DFT results

Task: estimate the HSE06 result for a H interstitial in 4H-CSi (P63mc) (4H polytype, charge -1).
Answer: shortest H–Si interatomic distance 1.79 Å, H–Si stretching force constant for the nearest Si atom 0.2 eV/Å², d(H–Si) for the 2nd–4th nearest Si atoms 1.81 Å, H–Si stretching force constant for the 2nd to 4th nearest Si atoms -0.2 eV/Å², radial distance R of the 6 nearest C atoms from H 2.22 Å and spring constant along the H–C axis for each of the 6 nearest C atoms 3.4 eV/Å²